GGA-PBE predicts that MoWO$_{6}$ in #99 (uniaxially strained by -0.8% along [100]) (remark: doubtful) has a c-axis length of 4.122 angstrom.
r²SCAN gives TiZr$_{2}$HfO$_{8}$ in #121 (uniaxially strained by +3% along [100]) a c-axis length of 10.36 angstrom, a ρ of 6.667 g/cm3, an average nearest-neighbor distance ⟨d$_{NN}$⟩ of 1.986 angstrom, a distance from zirconium to the closest atom in its first coordination shell of 2.058 angstrom, a maximum first-shell Zr–neighbour separation r$_{max}$ of 2.079 angstrom and an average lateral strain of -0.715 %.